Calculated properties

- Ti2CS (#194): GGA-PBEsol ρ(300 K) for 8 nm × 8 nm wire 42.0 μΩ·cm, phonon-limited mass resistivity at room temperature 69.2 μΩ cm g/cm³